Computed values

According to DFT-r2SCAN, WNbVCrC3 [No. 6] has a mean bond length at the V site for 3-fold coordination of 2.021 angstrom and a mean bond length at the Cr site for 3-fold coordination of 1.996 angstrom.